Simulation summary

When an O atom (bonded to 1 In, 1 Ga and 1 Zn at 1.80 to 2.10 Å) in low-density non-crystalline InGaZnO4 (mass density 4.75 g/cm³) (quenched, defect-free, sample ID 4) is calculated with r2SCAN with semicore states (remark: such values missed their lab check; a learned potential made the glass), the C_Q(¹⁷O) is 4.64 MHz.